Q: What does r2SCAN give for V<sub>8</sub>Ga<sub>4</sub>B<sub>3</sub>C (space group R3m)?
A: The DOS within ~0.4 eV of E<sub>F</sub> is 0.475 states/eV per atom and the excess enthalpy over a mechanical mixture of R3m V<sub>2</sub>GaC and R3m V<sub>2</sub>GaB is -8.345 meV atom⁻¹.